With r2SCAN+rVV10, we obtain for a surface Al atom (bonded to 6 Al, and to Cl of the adsorbate; 0.4 Å above the adsorbate-free surface's top heavy atom) beside reacted SiCl4 (split into Cl3Si (on Al) and Cl (on Al)) on bare Al(111) surface (θ = 0.91 nm⁻²) (remark: other products may be lower) a shortest bond length Al-Al of 2.84 Å, a longest bond length Al-Al of 2.87 Å and a bond length Al-Cl (to the adsorbate) of 2.19 Å.